Compound & Space group & Case & Theory & Remark & Result \\
\hline
ZrO$_2$ & P4$_2$/nmc & tetragonal structure, in tension along [100], other stresses relaxed & PBEsol & - & true stress in tension at 1% strain 2.28 GPa \\
Ru & Fm$\bar{3}$m & in tension along [110], other stresses relaxed & RPBE & past the first instability in r2SCAN & true stress in tension at 17.5% strain 33.7 GPa \\